First-principles data

* BaTiO3 in Amm2, +2.4% biaxial strain in the (001) plane: PBE E_strained − E_unstrained 13.12 meV per atom, avg. in-plane stress (+ = tension) 6.470 GPa
* monoclinic Sn2Si4C5Ge in #6, +0.5% [100] uniaxial strain: PBE atomic volume 13.9 A^3/atom
* orthorhombic InB3N3As in #25: LAK calculated energy gap 0.00 eV
* ZnTe in P63/mmc: PBEsol mean density of states in a window of roughly ±0.2 eV centred on EF 0.278 states/eV per atom, mean carrier speed at the Fermi energy 5.727 10⁵ m/s
* tetragonal CdCo2O3 in #119: PET-OMat-S (machine-learned potential) (remark: not the ground state) K0 115 GPa
* tetragonal Li2MgI4 in #111: PET-OMAD-S (machine-learned potential) isotropic shear modulus μ (Hill approximation) 4.20 GPa, Young's modulus E in the Hill approximation 11.11 GPa, elastic constant C11 13.55 GPa, elastic constant C12 7.23 GPa, elastic constant C13 9.57 GPa, elastic constant C33 15.06 GPa
* monoclinic Hf3ZrS5Se3 in #6, uniaxially strained by +4.5% along [100], zero transverse strain: PET-OMAD-S+D3(BJ) (machine-learned potential) E_strained − E_unstrained 16.42 meV per atom, axial stress under uniaxial loading (tensile positive) 5.401 GPa
* rock-salt TiN in Fm-3m, +2.25% biaxial strain in the (001) plane, other dimensions held: PBE (remark: without LO-TO splitting) highest Γ-point phonon frequency 499 cm-1